## (010) ZnCd2Hg3S3Te3 surface [#8], 19.5 Å thick film
HSE06 results
E_vac − E_VBM: 5.68 eV

## (100) PtCuAl4 surface [#97], 6.1 Å thick film
r2SCAN results
mean density of states in a window of roughly ±0.2 eV centred on E_F: 0.405 states/eV per atom

## ordered Al0.25In0.125Ga0.625As [#8]
r2SCAN results
mean separation ⟨d⟩ between indium and its 4 closest neighbors: 2.605 Å
mean separation ⟨d⟩ between aluminum and its 4 closest neighbors: 2.455 Å

## InGa2As2Sb [P3m1], (11-20) surface, 4.3 Å film
LDA results
remark: doubtful: it includes the strain energy of another functional's geometry
surface formation energy: 0.48 J m⁻²

## ordered Sn0.125Si0.375Ge0.5 [#160], neutral point defect Va_Ge (site 1 of 4), 32-atom supercell, elemental reference states
PBEsol results
E_f: 2.47 eV

## ReSTe [#119]
PBE results
calculated occupied-unoccupied gap: 0.064 eV

## In2AlSb3 [#119], point defect Pb_Al, 1/5 substitution
MACE-MPA-0 (machine-learned potential) results
substitutional energy: 0.58 eV

## ordered Ge0.25Si0.75O2 [#5]
r2SCAN results
a: 7.057 Å
length of lattice vector b: 7.050 Å
c lattice constant: 6.928 Å

## LiCuIn2F8 [#12]
PBEsol results
formation energy from the elements: -2.28 eV/atom

## α-magnesium chloride
PBE+D3(BJ) results
electron band mass: 0.38 m0

## ordered Ta0.5Nb0.5Ru3 [#12]
PW91 results
mean density of states in a window of roughly ±0.4 eV centred on E_F: 1.050 states/eV per atom

## (010) monoclinic zirconia surface [#14], 7.9 Å thick film
rigid-ion Morse (force field) results
surface formation energy: 3.82 J m⁻²
experiment: ZrO2 (monoclinic, P21/c): mean surface energy = 3.4 J/m² (surface enthalpy, anhydrous surface, averaged over facets, calorimetry on nanoparticles)